Simulation summary

Formula, Symmetry, Theory, Result
trigonal Ac3ScP2N6, P-3m1, DFT-r2SCAN, elastic constant (C11) 272 GPa; elastic constant (C12) 84.3 GPa; elastic constant (C13) 65.9 GPa; elastic constant (C33) 217 GPa; elastic constant (C44) 60.9 GPa; elastic constant (C14) 17.7 GPa
monoclinic Sr3Ni4Al2, C2/m, DFT-r2SCAN, elastic constant (C46) 6.2 GPa
triclinic Ge3Si13, P1, DFT-r2SCAN, elastic constant (C45) -8.0 GPa; elastic constant (C46) 7.1 GPa; elastic constant (C56) -3.3 GPa
MoSi2-type Ti2Zn, I4/mmm, DFT-r2SCAN, elastic constant (C11) 197 GPa; elastic constant (C12) 59.0 GPa; elastic constant (C13) 111 GPa; elastic constant (C33) 145 GPa; elastic constant (C44) 128 GPa; elastic constant (C66) 38.0 GPa
cubic CuTa4Te4Se4, F-43m, DFT-r2SCAN, elastic constant (C11) 85.1 GPa; elastic constant (C12) 57.4 GPa; elastic constant (C44) 21.3 GPa
monoclinic FeVSe4, Cm, r2SCAN+rVV10, elastic constant (C44) 40.2 GPa; elastic constant (C55) 14.0 GPa; elastic constant (C66) 26.7 GPa; elastic constant (C15) -3.1 GPa; elastic constant (C25) -3.0 GPa; elastic constant (C35) -24.9 GPa
C5H9N2O8Tm, C2221, r2SCAN+rVV10, elastic constant (C11) 77.8 GPa; elastic constant (C12) 37.4 GPa; elastic constant (C13) 33.0 GPa; elastic constant (C22) 97.7 GPa; elastic constant (C23) 51.5 GPa; elastic constant (C33) 51.4 GPa
BaSr2In2As4, C2/m, r2SCAN+rVV10, elastic constant (C11) 82.0 GPa; elastic constant (C12) 24.6 GPa; elastic constant (C13) 13.3 GPa; elastic constant (C22) 88.9 GPa; elastic constant (C23) 25.7 GPa; elastic constant (C33) 72.7 GPa
monoclinic Sr6Bi2PN, P2_1/c, r2SCAN+rVV10, elastic constant (C44) 25.2 GPa; elastic constant (C55) 24.1 GPa; elastic constant (C66) 27.7 GPa; elastic constant (C15) 1.5 GPa; elastic constant (C25) 0.3 GPa; elastic constant (C35) -3.0 GPa
Mg3ZnN, Pm-3m, DFT-r2SCAN, elastic constant (C11) 140 GPa; elastic constant (C12) 48.3 GPa; elastic constant (C44) 63.2 GPa
tetragonal WPd2Cu, P4/mmm, DFT-r2SCAN, elastic constant (C11) 389 GPa; elastic constant (C12) 98.8 GPa; elastic constant (C13) 175 GPa; elastic constant (C33) 264 GPa; elastic constant (C44) 121 GPa; elastic constant (C66) 58.1 GPa
YZrRh2, P4/mmm, DFT-r2SCAN, elastic constant (C11) 184 GPa; elastic constant (C12) 116 GPa; elastic constant (C13) 110 GPa; elastic constant (C33) 191 GPa; elastic constant (C44) 38.7 GPa; elastic constant (C66) 38.0 GPa
tetragonal Pt2AgB2, I4/mmm, DFT-r2SCAN, elastic constant (C11) 231 GPa; elastic constant (C12) 123 GPa; elastic constant (C13) 144 GPa; elastic constant (C33) 192 GPa; elastic constant (C44) 77.5 GPa; elastic constant (C66) 67.2 GPa
BaCoZnGa2, P4/mmm, DFT-r2SCAN, elastic constant (C11) 181 GPa; elastic constant (C12) 13.8 GPa; elastic constant (C13) 14.7 GPa; elastic constant (C33) 160 GPa; elastic constant (C44) 29.1 GPa; elastic constant (C66) 29.1 GPa
monoclinic Cu2ZrTeSeS, C2/m, DFT-r2SCAN, elastic constant (C44) 17.5 GPa; elastic constant (C55) 20.9 GPa; elastic constant (C66) 18.5 GPa; elastic constant (C15) 16.5 GPa; elastic constant (C25) 7.8 GPa; elastic constant (C35) 9.6 GPa
triclinic C34H28Cl4Cu2N2O8, P-1, r2SCAN+rVV10, elastic constant (C44) 3.6 GPa; elastic constant (C55) 3.2 GPa; elastic constant (C66) 5.9 GPa; elastic constant (C14) -0.6 GPa; elastic constant (C15) -1.4 GPa; elastic constant (C16) 0.1 GPa
orthorhombic CoRuP, Pnma, DFT-r2SCAN, elastic constant (C44) 116 GPa; elastic constant (C55) 92.2 GPa; elastic constant (C66) 135 GPa
orthorhombic Rh3Pt2Ga3, Immm, DFT-r2SCAN, elastic constant (C11) 269 GPa; elastic constant (C12) 199 GPa; elastic constant (C13) 184 GPa; elastic constant (C22) 318 GPa; elastic constant (C23) 148 GPa; elastic constant (C33) 287 GPa
PdH2S4O14, P21/c, r2SCAN+rVV10, elastic constant (C46) 1.8 GPa
hexagonal Y3Rh2AgIn3, P-62m, DFT-r2SCAN, elastic constant (C11) 131 GPa; elastic constant (C12) 76.4 GPa; elastic constant (C13) 82.3 GPa; elastic constant (C33) 112 GPa; elastic constant (C44) 52.2 GPa
rhombohedral HgGa4As4Se, R3m, r2SCAN+rVV10, elastic constant (C11) 125 GPa; elastic constant (C12) 40.6 GPa; elastic constant (C13) 37.6 GPa; elastic constant (C33) 150 GPa; elastic constant (C44) 32.7 GPa; elastic constant (C14) -11.1 GPa
monoclinic BaMoF5, C2/c, r2SCAN+U, elastic constant (C46) -7.4 GPa
monoclinic Bi6MgO7(PO4)2, C2, DFT-r2SCAN, elastic constant (C46) 7.8 GPa
NH4CH2NS2, Pca21, r2SCAN+rVV10, elastic constant (C44) 7.7 GPa; elastic constant (C55) 11.3 GPa; elastic constant (C66) 7.2 GPa
SrCuMg(PO4)2, P-1, DFT-r2SCAN, elastic constant (C44) 61.5 GPa; elastic constant (C55) 48.9 GPa; elastic constant (C66) 54.1 GPa; elastic constant (C14) 9.0 GPa; elastic constant (C15) 22.6 GPa; elastic constant (C16) 6.4 GPa
monoclinic Y3GeOS, P2_1/m, DFT-r2SCAN, elastic constant (C46) 2.3 GPa
hexagonal MgCo3B2, P6_422, DFT-r2SCAN, elastic constant (C11) 339 GPa; elastic constant (C12) 128 GPa; elastic constant (C13) 94.0 GPa; elastic constant (C33) 484 GPa; elastic constant (C44) 50.1 GPa
tetragonal VW2, I4/mmm, DFT-r2SCAN, elastic constant (C11) 476 GPa; elastic constant (C12) 178 GPa; elastic constant (C13) 184 GPa; elastic constant (C33) 478 GPa; elastic constant (C44) 91.9 GPa; elastic constant (C66) 95.1 GPa
monoclinic C4H8K2N4NiO10, P2_1/c, r2SCAN+U+rVV10, elastic constant (C11) 29.6 GPa; elastic constant (C12) 20.3 GPa; elastic constant (C13) 23.2 GPa; elastic constant (C22) 61.5 GPa; elastic constant (C23) 21.6 GPa; elastic constant (C33) 63.0 GPa
trigonal Ni3Ge2O5(OH)4, P31m, r2SCAN+U+rVV10, elastic constant (C11) 157 GPa; elastic constant (C12) 50.0 GPa; elastic constant (C13) 26.2 GPa; elastic constant (C33) 114 GPa; elastic constant (C44) 9.3 GPa; elastic constant (C15) -1.2 GPa
tetragonal ScPd2In7, I4/mmm, DFT-r2SCAN, elastic constant (C11) 127 GPa; elastic constant (C12) 41.9 GPa; elastic constant (C13) 61.5 GPa; elastic constant (C33) 123 GPa; elastic constant (C44) 33.0 GPa; elastic constant (C66) 30.7 GPa
monoclinic Zr3Ga7, C2/m, DFT-r2SCAN, elastic constant (C44) 80.2 GPa; elastic constant (C55) 65.8 GPa; elastic constant (C66) 62.5 GPa; elastic constant (C15) 5.3 GPa; elastic constant (C25) 2.3 GPa; elastic constant (C35) -10.2 GPa